According to r2SCAN with HSE06 band edges, a F-site vacancy (V_F) in monoclinic LuSeO₃F (P2₁/m, #11) (remark: further charges may be stable) has a (+1/0) charge transition level above the VBM of 4.00 eV and a (+1/0) charge transition level below the CBM of 1.42 eV.
At the HSE level, a P atom occupying a N lattice site (P_N) in tetragonal AlN (aluminum nitride) (P4₂/mnm, #136) (remark: further charges may be stable) shows a (+1/0) charge transition level above the VBM of 0.95 eV and a (+1/0) charge transition level below the CBM of 4.25 eV.
According to r2SCAN with HSE06 band edges, K on Ba's site in BaAgSeF (P4/nmm) has a (0/-1) charge transition level above the VBM of 0.07 eV and a (0/-1) charge transition level below the CBM of 2.19 eV.
According to HSE, the H-vacancy pair (Hᵢ–V_O) in zircon-type ZrSiO₄ has a (-1/-2) charge transition level above the VBM of 5.56 eV, a (-1/-2) charge transition level below the CBM of 0.89 eV, a (-2/-3) charge transition level above the VBM of 6.16 eV and a (-2/-3) charge transition level below the CBM of 0.30 eV.
At the HSE level, interstitial Cu in cubic BaF2 (Fm-3m) shows a (+2/+1) charge transition level above the VBM of 3.07 eV, a (+2/+1) charge transition level below the CBM of 5.69 eV, a (+1/0) charge transition level above the VBM of 6.18 eV, a (+1/0) charge transition level below the CBM of 2.59 eV, a (0/-1) charge transition level above the VBM of 6.66 eV and a (0/-1) charge transition level below the CBM of 2.10 eV.
At the r2SCAN with HSE06 band edges level, Mg on Y's site in K-phase YSiO2N (C2/c) (site 4e at 0 0.01 0.25) (remark: further charges may be stable; By its imaginary polar vibration the perfect crystal would distort at 0 K, and these numbers are for the undistorted form) shows a (0/-1) charge transition level above the VBM of 1.53 eV and a (0/-1) charge transition level below the CBM of 4.24 eV.
At the HSE level, a Si atom occupying a B lattice site (Si_B) in trigonal SnB₂O₃F₂ (P31m, #157) shows a (+1/-1) charge transition level above the VBM of 4.50 eV and a (+1/-1) charge transition level below the CBM of 1.30 eV.
According to DD-RSH-CAM, a Se-site vacancy (V_Se) in tetragonal CdHgMg₂Se₄ (I4̄2m, #121) (remark: further charges may be stable) has a (+2/0) charge transition level above the VBM of 1.59 eV and a (+2/0) charge transition level below the CBM of 0.99 eV.